Calculated properties

Within optB86b-vdW, CGe2Si2Sn in P3m1, #156 is found to have a density of states N(E) averaged over approximately EF ± 0.2 eV of 0.286 states/eV per atom.
InN4Sc2Y in P2/m, #10 (-1% [001] uniaxial strain) was studied in DFT (PBE), where its directional harmonic mean hole mass ⟨1/mh*⟩⁻¹ equals 0.412 m_e, its strain energy equals 1.282 meV atom⁻¹ and its uniaxial stress σ (positive in tension) equals -3.020 GPa.
Within PBE+U, Fe2LiO8V3 in R3m, #160 is found to have a unit-cell parameter a of 6.005 Å and a lattice parameter c of 14.77 Å.
Within PET-OMat-S (machine-learned potential), H4NbZr in R-3m, #166 is found to have an isotropic shear modulus μ (Hill approximation) of 39.46 GPa, an E_Hill of 108.6 GPa, a single-crystal elastic constant C11 of 211.8 GPa, a single-crystal elastic constant C12 of 108.9 GPa, a single-crystal elastic constant C13 of 114.5 GPa and a single-crystal elastic constant C33 of 213.5 GPa.